First-principles data

At the PBEsol on HSE06 geometries level, Ba on Hf's site next to Ba on Hf's site in monoclinic HfO2 (space group P21/c) (charge -1, spin 1/2, about C1 symmetry, nucleus: Hf with 7 O at 2.03 to 2.23 Å, 6.57 Å from the atom with the most spin) (remark: this charge is never the stable one; the isotropic part lacks core polarization) shows an A_iso(¹⁷⁷Hf) of 4.79 MHz and a ¹⁷⁷Hf anisotropic hyperfine parameter b (A∥ = a + 2b) of 0.37 MHz.